{"compound": "aqueous-phase [Ce(C2O4)2(H2O)4]−", "system": "dodecahedral, doublet, ligand bound by 4 carboxyl O; ligand, in any protonation state: oxalate", "method": "ωB97M-V/SMD//B3LYP-D4 with no outer waters", "HOMO level [eV]": -8.414, "LUMO level (possibly a diffuse orbital) [eV]": 0.473, "continuum-model energy of solvation [kJ/mol]": -615.1, "molecular dipole moment referenced to the center of mass [D]": 36.36}
{"compound": "amorphous MoO3 with 4.1 OH per nm² (a model of molybdenum's native oxide), carrying the product of O-H* + MoO2Cl2 → O-MoO2Cl* + HCl", "system": "reaction MoO2Cl* + H2 → (MoO2Cl·H2)* (with its H-H bond parted), 1.46 nm² periodic slab model", "method": "r2SCAN+rVV10", "remark": "a structure isn't fully relaxed; one patch of a glass that a learned potential made; the precursor's own reaction is doubtful", "H-O distance at the transition state (a bond that the reaction forms, shorter of two) [Å]": 1.28, "H-O distance at the transition state (a bond that the reaction forms, longer of two) [Å]": 1.33, "transition-state distance of the cleaved H-H bond [Å]": 1.03, "lower bound on the imaginary frequency of the transition state [cm-1]": 1822}
{"compound": "clean TiN(100)", "system": "1,2-ethanedithiol adsorbed, 1.16 nm² periodic slab model", "method": "r2SCAN+rVV10", "remark": "its electronic state is in doubt", "minimum S(molecule)–Ti(surface) distance [Å]": 2.69, "q_Bader of the adsorbed molecule [e]": -0.04}
{"compound": "wurtzite GaN with Sc on 50% of the cation sites", "system": "(0001) film at +1% biaxial strain, one quasi-random Ga24Sc24N48 cell, lowest unconstrained path found for polarization reversal in 48 formula units", "method": "HSE06 on r2SCAN+rVV10 geometries", "computed band gap (at the transition state) [eV]": 3.27}